First-principles data

PBE gives O substituting for N in delta′-NbN in P63/mmc (1 in 18) a substitution energy of -0.79 eV.
PBEsol predicts that a Sn dopant on an In site (SnIn) in rhombohedral yttrium scandium indium nitride Y2Sc2InN5 in #160 (on 1 of 4 sublattice sites) (remark: doubtful) has a substitution energy of -0.04 eV.
PBEsol predicts that Pb substituting for Sc in ScCuSTe in Pmm2 (1 in 8) has a substitution energy of 4.19 eV.
PET-OMat-S (machine-learned potential) gives a Sn dopant on an Al site (SnAl) (site 2 of 2) in trigonal indium aluminum nitride In2AlN3 in #156 (on 1 of 6 sublattice sites) a substitution energy of 2.90 eV.
LDA predicts that a S dopant on a C site (SC) (site 2 of 2) in monoclinic Si4CGe3 in #6 (on 1 of 4 sublattice sites) has a substitution energy of -1.71 eV.
MACE-MPA-0 (machine-learned potential) gives Sb substituting for Te in MoSeTe in P63mc (1 in 8) (remark: doubtful: it includes the strain energy of another functional's geometry) a substitution energy of 0.85 eV.
PET-OMat-S (machine-learned potential) gives a vanadium dopant on a Sn site in trigonal SnSi2Ge3 in #156 (on 1 of 4 sublattice sites) a substitution energy of 1.77 eV.
PBEsol predicts that Mg substituting for Sc in ScAu2 in I4/mmm (1 in 9) has a substitution energy of 1.24 eV.
PBE gives a Hf dopant on a Zr site (HfZr) in tetragonal zirconium tin telluride ZrSnTe in #129 (on 1 of 8 sublattice sites) a substitution energy of 0.49 eV.
WC gives P substituting for Si (next to 4 C) in SiC in Pmma (1 in 16) (remark: doubtful: it includes the strain energy of another functional's geometry) a substitution energy of 1.54 eV.
PBEsol gives an Al dopant on a Ge site (AlGe) in rhombohedral ordered ZnSn0.5Ge0.5O3 in #146 (on 1 of 4 sublattice sites) a substitution energy of -1.67 eV.
WC gives a Sn dopant on an Al site (SnAl) in rhombohedral scandium lanthanum aluminum oxide Sc2LaAlO6 in #146 (on 1 of 4 sublattice sites) (remark: doubtful: it includes the strain energy of another functional's geometry) a substitution energy of 4.44 eV.